DFT results

[RPBE on rescaled r2SCAN geometries] PtAl2 (space group Fm-3m), bound S–vacancy pair, with the vacancy on the Pt site,, nearest neighbors of S: 8 Al (remark: not checked against measurements; the lowest interstitial has a host atom off its site, which may take a high barrier to reach; in the undisturbed crystal it would dissolve less, bind to vacancies much more strongly and perhaps move faster): binding energy Eb between the vacancy and the S interstitial (zero-point vibrations omitted, positive if binding is favourable) = 2.26 eV, zero-point-corrected vacancy binding energy E_bind of interstitial S (ZPE from r2SCAN, positive when binding is favorable) = 2.27 eV